Computed values

1. Sr2MnReSi2 (space group P-4m2): N12 (remark: doubtful: the cell and its end members may not have kept one structure) enthalpy of mixing ΔH_mix from the P4/nmm end members SrMnSi and SrReSi -13.52 meV/atom
2. Sr4Mn3ReSi4 (space group I-42m): N12 (remark: doubtful: the cell and its end members may not have kept one structure) enthalpy of mixing ΔH_mix from the P4/nmm end members SrMnSi and SrReSi -7.333 meV/atom